| Crystal | Symmetry | Theory | a [Å] | Unit-cell edge length b [Å] | Length of lattice vector c [Å] |
|---|---|---|---|---|---|
| InGa3Al2P6 | Pmm2 | DFT (PBEsol) | 3.902 | 11.71 | 5.523 |
| SbAs7 | No. 6 | PBE+D3(BJ) | 6.676 | 3.851 | 7.198 |